DFT results

rVV10 gives B2TeSeS2 (space group P-1) an effective mass of electrons of 1.23 m_0. DFT-PBEsol gives CdHgZn₂S₄ (space group I-4, tetragonal) an effective mass of electrons of 0.11 m_0. r2SCAN+D3(BJ) gives a sheet of InSiTe3 (space group P-31m) (3 layers) an effective mass of electrons of 0.28 m_0. rSCAN gives CaMgF₄ (space group P4/mmm, tetragonal) an effective mass of electrons of 0.54 m_0. rev-vdW-DF2 gives Bi₃GaS₃Te₂Se (space group Pm, monoclinic) an effective mass of electrons of 0.39 m_0. DFT-PBEsol gives Ag₂ZnTiSe₄ (space group C2, monoclinic) an effective mass of electrons of 0.73 m_0. DFT-PBEsol gives ZrTi₃Ni₄In₂Sb₂ (space group C2, monoclinic) (remark: doubtful) an effective mass of electrons of 0.63 m_0. r2SCAN+D3(BJ) gives SnP₂O₆F₂ (space group P-3, trigonal) an effective mass of electrons of 0.74 m_0. DFT-r2SCAN gives Cd₃Zn₂SeTe₄ (space group I-4m2, tetragonal) an effective mass of electrons of 0.10 m_0. DFT-PBEsol predicts that BaCaP₂ (space group P-6m2, hexagonal) (remark: doubtful: the gap is so narrow that the bands may be inverted) has an effective mass of electrons of 0.28 m_0. DFT-r2SCAN predicts that CsRbHOCl (space group Cm) has an effective mass of electrons of 0.44 m_0. TASK gives GaSBr (space group Pmn21) an effective mass of electrons of 0.52 m_0. BEEF-vdW predicts that SrC₂ (space group C2/m, monoclinic) has an effective mass of electrons of 0.56 m_0. DFT-PBEsol gives InGaAl₂B₂P₆ (space group P1, triclinic) an effective mass of electrons of 0.34 m_0. r2SCAN+D3(BJ) predicts that HfPt₂S₃Se₃ (space group Cm, monoclinic) has an effective mass of electrons of 0.47 m_0. DFT-PBEsol predicts that Ti₂Pd₂AlSb (space group I-42d, tetragonal) (remark: doubtful) has an effective mass of electrons of 0.88 m_0. DFT-r2SCAN gives LaInZnTeSe₂ (space group Pm, monoclinic) an effective mass of electrons of 0.29 m_0. DFT-PBEsol gives RbNaZnS₂ (space group C2/c, monoclinic) an effective mass of electrons of 0.26 m_0. DFT-r2SCAN gives Ag3TeSeS2F (space group Cm) an effective mass of electrons of 0.54 m_0. DFT-PBEsol gives RbLiTeCl₆ (space group P312, trigonal) an effective mass of electrons of 1.69 m_0. DFT-PBEsol predicts that Mg3Zn2CdSe3Te3 (space group Cm) has an effective mass of electrons of 0.12 m_0. DFT-HSE06 predicts that Cd₃SSeTe (space group Cc, monoclinic) has an effective mass of electrons of 0.12 m_0. rVV10 gives As₃SeS₂Cl₃ (space group R3, rhombohedral) an effective mass of electrons of 0.43 m_0. DFT-r2SCAN predicts that FrLuS₂ (space group P6₃/mmc, hexagonal) has an effective mass of electrons of 0.44 m_0.